Computed values

| Compound | Symmetry | Method | Result |
|---|---|---|---|
| LaMg2Bi2 | P-3m1 | r²SCAN+rVV10 | volume 30.5 Å³/atom |
| NdSiBO5 | P31 | BSE on r²SCAN | linear dichroism of the B K edge 4.87 Mb |